OH-terminated amorphous SiO2 (4.1 OH nm⁻²), 1,2,4-triazole adsorbed, 10 Pa gas pressure, 1.45 nm² cell
functional: transition-state theory on HSE06-D3(BJ)//r²SCAN+rVV10
remark: not checked against measurements; one patch of a glass that a learned potential made; the slab has a lower form
log10 θ_mol,eq (fractional, non-reactive) at 250 °C: -1.9

pristine Ru(0001), tricarbonyl(2,3-dimethylbutadiene)ruthenium adsorbed on a full inhibitor layer of butylphosphonic acid (bound by BuPO3H2 → PC4H10O3* + ½ H2; 5.7 per nm²), 10 Pa gas pressure, 1.57 nm² cell
functional: transition-state theory on r²SCAN+rVV10
remark: not checked against measurements; the reference layer relaxed to a lower form; with estimated vibrations
log10 θ_mol,eq (fractional, non-reactive) at 250 °C: -9.6

a-Si3N4 slab terminated by NH2 (4.3 nm⁻²) and NH (4.3 nm⁻²), tricarbonyl(trimethylenemethane)ruthenium adsorbed on a full inhibitor layer of 2,2,6,6-tetramethyl-3,5-heptanedione (enol) (bound by Hthd + NH2* → C11H19O2* + NH3; 1.7 per nm²), less one molecule per cell,, 10 Pa gas pressure, 1.16 nm² cell
functional: transition-state theory on ωB97M-V//r²SCAN+rVV10
remark: not checked against measurements; one patch of a glass that a learned potential made; the reference layer relaxed to a lower form; the slab has a lower form; with estimated vibrations
log10 θ_mol,eq (fractional, non-reactive) at 250 °C: -5.9